- CuAg4 (I4/mmm): r2SCAN 3d-projected electron count per Cu site in the occupied bands 9.8, Cu 3d-band center vs. E_F (occupied states) -2.50 eV, 4d-projected electron count per Ag site in the occupied bands 9.9, Ag 4d-band center vs. E_F (occupied states) -4.88 eV
- orthorhombic Ca4AgInN2 (Amm2, No. 38): r2SCAN 2p-projected electron count per N site in the occupied bands 4.8, N 2p-band center vs. E_F (occupied states) -1.61 eV
- orthorhombic ScOsH5 (Cmcm, No. 63): r2SCAN 3d-projected electron count per Sc site in the occupied bands 1.6, DOS-weighted average of E − E_VBM over occupied Sc 3d states -3.24 eV, 5d-projected electron count per Os site in the occupied bands 7.2, DOS-weighted average of E − E_VBM over occupied Os 5d states -2.58 eV, 1s-projected electron count per H site in the occupied bands 1.2, DOS-weighted average of E − E_VBM over occupied H 1s states -5.14 eV
- monoclinic Sr3Ag3Ga (C2/m, No. 12): r2SCAN 4d-projected electron count per Ag site in the occupied bands 9.9, Ag 4d-band center vs. E_F (occupied states) -5.03 eV, 4s-projected electron count per Ga site in the occupied bands 1.6, Ga 4s-band center vs. E_F (occupied states) -6.03 eV, 4p-projected electron count per Ga site in the occupied bands 2.9, Ga 4p-band center vs. E_F (occupied states) -1.86 eV
- C10H7N3O5Zn (Cc): r2SCAN+rVV10 2p-projected electron count per N site in the occupied bands 3.4, DOS-weighted average of E − E_VBM over occupied N 2p states -4.84 eV, 1s-projected electron count per H site in the occupied bands 0.6, DOS-weighted average of E − E_VBM over occupied H 1s states -6.22 eV
- Sr4BiAs2 (I-42d): r2SCAN+rVV10 6s-projected electron count per Bi site in the occupied bands 1.8, Bi 6s-band center vs. E_F (occupied states) -9.72 eV, 6p-projected electron count per Bi site in the occupied bands 4.7, Bi 6p-band center vs. E_F (occupied states) -0.99 eV, 4s-projected electron count per As site in the occupied bands 1.8, As 4s-band center vs. E_F (occupied states) -9.13 eV
- tetragonal YPd14Bi (P4/mmm, No. 123): r2SCAN 6p-projected electron count per Bi site in the occupied bands 2.9, Bi 6p-band center vs. E_F (occupied states) -4.54 eV
- orthorhombic BaAg2SiO4 (I222, No. 23): r2SCAN 2p-projected electron count per O site in the occupied bands 5.2, DOS-weighted average of E − E_VBM over occupied O 2p states -3.85 eV